Calculated properties

| crystal | space group | case | theory | remark | result |
|---|---|---|---|---|---|
| BaZn2AsSb | No. 129 | - | PET-OMAD-S (machine-learned potential) | - | volume 23.6 Å³ per atom |
| Mg3Y2Cu2 | No. 65 | - | HSE06 | doubtful: it relaxed to a cell whose proportions differ from the given one's by over 8% | volume 22.5 Å³ per atom |
| ScBiS2 | No. 15 | (010) face, 7.3 Å slab | r2SCAN | - | electron affinity 3.98 eV |
| Pb3O4 | P42/mbc | Ag substituting for Pb (3-fold site), 1 in 12 | r2SCAN | - | net spin moment of the cell 1 μB; largest spin moment on one atom 0.415 μB |
| CdZn2STe2 | No. 156 | (11-20) face, 4.2 Å slab | r2SCAN | - | surface energy 0.28 J/m² |
| Ti3Mn8Ga | No. 156 | scandium atom occupying a titanium lattice site (ScTi) (next to 1 Ga, 12 Mn and 3 Ti), site fraction 1/9 | HSE06 | doubtful: the cell isn't fully relaxed | density of states within about 0.4 eV of the Fermi level 0.562 states/eV per atom |
| Ta3W2C5 | No. 71 | (001) face, 15.5 Å slab | r2SCAN+SOC | - | density of states within about 0.2 eV of the Fermi level 0.360 states/eV per atom |
| Ni2Si (dinickel silicide) | No. 59 | neutral nickel vacancy defect (VNi) (12-fold site), periodic cell with 36 atoms | AM05 | - | density of states within about 0.4 eV of the Fermi level 0.456 states/eV per atom |
| TaNb2Mo5 | No. 139 | (100) face, 4.5 Å slab | HSE12s | - | calculated band gap 0.00 eV |
| WMo3Se4Te4 | No. 8 | two-dimensional (2D) nanosheet, layer count 2 | HSEsol | - | calculated band gap 1.27 eV |
| InSn3 | No. 139 | (100) face, 7.0 Å slab | PBEsol | - | surface energy 0.48 J/m² |
| LuH2O2Cl | No. 11 | neutral oxygen vacancy defect (VO) (site 1 of 2), periodic cell with 24 atoms | WC | - | calculated widest gap near the Fermi level 4.340 eV; calculated gap between filled and empty levels 4.340 eV |